single Sn atom on freestanding 1T-HfSe₂ monolayer with two Se vacancies at nearest sites on opposite faces by HSE06+rVV10 on r²SCAN+rVV10 geometries (remark: the same calculation in r2SCAN+rVV10 missed its lab check; may not be converged; the empty opening is metastable) → binding strength at the deepest site, measured from the isolated atom (positive if bound) 3.73 eV, transition-state energy relative to the isolated atom, for passage through the sheet -3.30 eV, energy of the lowest-energy site referenced to the adatom on the pristine sheet -1.77 eV, ETS for penetration vs. adatom on the pristine sheet -1.34 eV
cubic Rh (Fm-3m), interstitial O paired with Cl substituting for Rh, 108-atom host supercell by PBEsol on rescaled r²SCAN geometries (remark: not checked against measurements; the interaction reaches far, so further shells and periodic images may matter) → binding energy Eb in the most energetically favorable arrangement identified (positive values indicate attraction) 1.112 eV
orthorhombic NiSi (Pnma), Pt on one Ni site paired with N displaced from the center of a second, vacant Ni site, MnP-type, 96-site supercell, r = 3.56 Å (lattice-site spacing 3.85 Å), sharing 1 host neighbour(s), N environment 3 Si, 1 Ni by DFT (r2SCAN) (remark: not checked against measurements; may include binding to the vacancy beside N) → E_bind (> 0 attractive, < 0 repulsive) 0.063 eV
hexagonal Ru (P6₃/mmc), interstitial H paired with Si substituting for Ru, 96-site cell, d_pair = 3.30 Å, 3 host neighbors in common, CN(H–Ru) = 6 by RPBE on rescaled r²SCAN geometries (remark: not checked against measurements) → E_bind (> 0 attractive, < 0 repulsive) 0.037 eV